Computed values

(010) TaMo surface (space group Cmmm), 14.0 Å thick by DFT (PBE) -> electronic DOS in a window of about ±0.2 eV centered on the Fermi energy 0.796 states/eV per atom